Simulation summary

Within r²SCAN+U, Fe3 O5 Si1 [P-31m, No. 162] is found to have a density of 3.93 g/cm³ and an energy above competing phases of 176 meV/atom.

caesium tantalate [C2/m, No. 12] was studied in PBE, where its density equals 6.56 g/cm³ and its cohesive energy equals 6.24 eV/atom.

Within r2SCAN, Co5 Fe12 Y2 [R-3m, No. 166] is found to have a density of 7.40 g/cm³, an energy above competing phases of 86 meV/atom, a cohesive energy of 4.67 eV/atom and a states at Fermi level of 0.67 per eV per atom.

Within r2SCAN, Ga3 Ir2 Li6 [R-3m, No. 166] is found to have a density of 7.01 g/cm³, an energy above competing phases of 3 meV/atom, a cohesive energy of 3.34 eV/atom and a states at Fermi level of 0.31 per eV per atom.

Within r2SCAN, Ir1 Li1 Te2 [P-3m1, No. 164] is found to have a density of 8.55 g/cm³ and a cohesive energy of 3.91 eV/atom.

lithium aluminum disulfide [Ibam, No. 72] was studied in PBE, where its density equals 1.74 g/cm³, its energy above competing phases equals 95 meV/atom and its cohesive energy equals 3.99 eV/atom.

Within PBEsol, Ag1 Au1 Na2 S2 [C2/c, No. 15] is found to have a density of 5.11 g/cm³.

Within r2SCAN, TiRhGe [Pnma] is found to have a density of 8.20 g/cm³, an energy above competing phases of 13 meV/atom, a cohesive energy of 5.49 eV/atom and a states at Fermi level of 0.79 per eV per atom.